First-principles data

ordered HfTe1.5Se0.5 (Pm)
functional: MACE-MPA-0 (machine-learned potential)
remark: doubtful: it includes the strain energy of another functional's geometry
formation energy per atom: -1.0 eV atom⁻¹